PBEsol+D4 predicts that RbCl₂ (I4/mmm, tetragonal) has a calculated direct band gap of 2.501 eV.
As measured, unstrained CdSe (hexagonal, P63mc) has a band gap of 1.7 eV. DFT-HSE06 gives rock-salt CdSe (under biaxial strain of +2% in the (001) plane, other dimensions fixed) (remark: doubtful) a calculated direct band gap of 1.504 eV.
GW (G0W0 from PBE) gives Mg2SSe (P-4m2) a calculated direct band gap of 4.309 eV.
DFT (LDA) gives ZnPSeS₂ (C2/m, monoclinic) a calculated direct band gap of 1.982 eV.